Simulation summary

rubidium potassium copper arsenide RbKCuAs (space group P21/m, no. 11) by PET-OMat-S (machine-learned potential) -> bulk modulus 19 GPa